PBEsol+DMFT run on cubic Fe-Co-In-Ga compound Fe4Co8InGa3 (space group Pm-3m, No. 221) finished: largest lasting magnetic moment of any d shell in the paramagnetic regime = 2.630 μ_B, largest instantaneous d-electron local moment = 2.820 μ_B
PBEsol+DMFT run on trigonal chromium hafnium titanium nitride (Cr3HfTi2N6) (space group P3m1, No. 156), neutral Cr vacancy (VCr) (site 1 of 3), 48-atom cell finished: largest lasting magnetic moment of any d shell in the paramagnetic regime = 2.654 μ_B, largest instantaneous d-electron local moment = 2.928 μ_B
PBEsol+DMFT run on triclinic H4MnPO5F (space group P-1, No. 2) finished: largest lasting magnetic moment of any d shell in the paramagnetic regime = 4.873 μ_B, largest instantaneous d-electron local moment = 4.886 μ_B
PBEsol+DMFT run on cubic Nb-Fe-Co compound NbFeCo4 (space group F-43m, No. 216) finished: largest lasting magnetic moment of any d shell in the paramagnetic regime = 2.366 μ_B, largest instantaneous d-electron local moment = 2.645 μ_B